Computed values

| Crystal | Case | Functional | Mean coordination bond length ⟨Hg–N(ring)⟩ [angstrom] | d$_{avg}$(Hg–OH) [angstrom] | Average Hg–OH₂ bond length [angstrom] | n$_{HB}$ donated to outer-shell waters | Number of H-bonds accepted from outer-shell waters |
|---|---|---|---|---|---|---|---|
| [Hg(CH$_{2}$N$_{5}$)(OH)(H$_{2}$O)$_{2}$] in water | seesaw, singlet, ligand bound by 1 ring N; ligand, in any protonation state: 5-aminotetrazolate | B3LYP-D4/C-PCM with 12 explicit outer waters | 2.064 | 2.013 | 2.734 | 5 | 5 |